Calculated properties

hexagonal C2GeTi4Zn (space group P-6m2), keeping the Ti4C2GeSn lattice
functional: PBEsol+DMFT
highest long-lived on-site d-electron moment in the paramagnetic (PM) phase: 0.081 Bohr magnetons
largest instantaneous d-shell moment m_inst: 1.567 Bohr magnetons
quasiparticle mass enhancement: 1.119

trigonal S2Se4Sn2V (space group P3m1)
functional: PBEsol+DMFT
highest long-lived on-site d-electron moment in the paramagnetic (PM) phase: 1.389 Bohr magnetons
largest instantaneous d-shell moment m_inst: 2.113 Bohr magnetons
quasiparticle mass enhancement: 2.317

CsCl-type CoSi
functional: PBEsol+DMFT
highest long-lived on-site d-electron moment in the paramagnetic (PM) phase: 0.257 Bohr magnetons
largest instantaneous d-shell moment m_inst: 1.313 Bohr magnetons
quasiparticle mass enhancement: 1.444

trigonal Mo2STe3 (space group P-3m1), under biaxial strain of -2% in the (0001) plane
functional: PBEsol+DMFT
highest long-lived on-site d-electron moment in the paramagnetic (PM) phase: 0.032 Bohr magnetons
largest instantaneous d-shell moment m_inst: 1.770 Bohr magnetons

orthorhombic C4HfNbTa2 (space group Pmmm)
functional: PBEsol+DMFT
highest long-lived on-site d-electron moment in the paramagnetic (PM) phase: 0.076 Bohr magnetons
largest instantaneous d-shell moment m_inst: 1.655 Bohr magnetons
quasiparticle mass enhancement: 1.018

tetragonal Br4Cu2Fe (space group I-42m)
functional: PBEsol+DMFT
highest long-lived on-site d-electron moment in the paramagnetic (PM) phase: 3.886 Bohr magnetons
largest instantaneous d-shell moment m_inst: 3.903 Bohr magnetons

tetragonal CoGeMg (space group P4/nmm), under biaxial strain of +0.75% in the (001) plane
functional: PBEsol+DMFT
highest long-lived on-site d-electron moment in the paramagnetic (PM) phase: 0.176 Bohr magnetons
largest instantaneous d-shell moment m_inst: 1.373 Bohr magnetons
quasiparticle mass enhancement: 1.308

cubic C4Nb3Zr (space group Pm-3m)
functional: PBEsol+DMFT
highest long-lived on-site d-electron moment in the paramagnetic (PM) phase: 0.085 Bohr magnetons
largest instantaneous d-shell moment m_inst: 1.651 Bohr magnetons
quasiparticle mass enhancement: 1.046

trigonal OTi6 (space group P-31m), +2.4% [0001] uniaxial strain
functional: PBEsol+DMFT
highest long-lived on-site d-electron moment in the paramagnetic (PM) phase: 0.141 Bohr magnetons
largest instantaneous d-shell moment m_inst: 1.652 Bohr magnetons
quasiparticle mass enhancement: 1.264

trigonal C6Mn2N6Ru (space group P-31m)
functional: PBEsol+DMFT
remark: not the ground state
highest long-lived on-site d-electron moment in the paramagnetic (PM) phase: 4.771 Bohr magnetons
largest instantaneous d-shell moment m_inst: 4.796 Bohr magnetons

orthorhombic AuPtRhZr (space group Pmmm)
functional: PBEsol+DMFT
highest long-lived on-site d-electron moment in the paramagnetic (PM) phase: 0.000 Bohr magnetons
largest instantaneous d-shell moment m_inst: 1.191 Bohr magnetons
quasiparticle mass enhancement: 1.016

Mn2Au3Cu (space group P4/mmm)
functional: PBEsol+DMFT
highest long-lived on-site d-electron moment in the paramagnetic (PM) phase: 3.727 Bohr magnetons
largest instantaneous d-shell moment m_inst: 3.829 Bohr magnetons